Computed values

[r²SCAN+rVV10 on rev-vdW-DF2 geometries] bare Cu(100) surface, ordered monolayer of the thiol C18H38S (R-SH → RS* + ½ H2, R = octadecyl), areal density 4.51 nm⁻², 2-molecule supercell (remark: not checked against measurements): work function of the uncoated surface = 4.65 eV